{"formula": "Al2In2BP5", "sg": "Cm", "case": "(010) facet, 7.7 Å thin film", "xc": "LDA", "conduction band minimum below the vacuum level [eV]": 4.40}
{"formula": "rocksalt InP", "case": "(001) facet, 13.7 Å thin film", "xc": "RPBE", "electronic density of states near the Fermi level (within about 0.2 eV) [states/eV per atom]": 0.514}